Computed values

- surface reaction SiCl<sub>3</sub>OC(CH<sub>3</sub>)(CHC(CH<sub>3</sub>)(O))(ads) → acac(ads) + SiCl<sub>3</sub>(ads) on PtSi(011) with Si termination (lattice parameters b < a < c), acac: acetylacetonate: harmonic transition-state theory on optB88-vdW//rev-vdW-DF2 (remark: the same calculation in rev-vdW-DF2 missed its lab check on barriers; only an estimate, as no saddle converged) log10 of the backward rate constant in s⁻¹ (300 °C, per site at unit coverages) -0.5, log10 of the reaction probability per collision from the gas (300 °C) 0.0
- surface reaction AlH(CH<sub>3</sub>)<sub>2</sub>Cl* + Cu* → Al(CH<sub>3</sub>)<sub>2</sub>Cl* + CuH* on the Al-terminated (001) surface of θ-CuAl<sub>2</sub>: harmonic transition-state theory on RPBE//rev-vdW-DF2 log10 of the backward rate constant in s⁻¹ (300 °C, per site at unit coverages) 7.7